Calculated properties

## clean (111)B surface of GaAs with 2×2 reconstruction, reaction InCl(g) → InCl* (adsorption of a growth species), 1.66 nm² cell
r2SCAN+rVV10 results
remark: not checked against measurements; a bond of the slab itself opens
E_ads (negative for exothermic adsorption): -0.98 eV